anticotunnite Li2S / r2SCAN+rVV10 / calculated band gap Eg: 4.47 eV
Lu3Ni4Ir2B3 (C222) / r2SCAN / calculated band gap Eg: 0.00 eV